PBE+D3 predicts that the (11-20) facet of GaAl3As4 in R3m, #160 (10.0 Å slab) has an electron affinity of 4.3 eV.
HSE06 predicts that a freestanding sheet of MgSnI4Br2 has an electron affinity of 5.2 eV.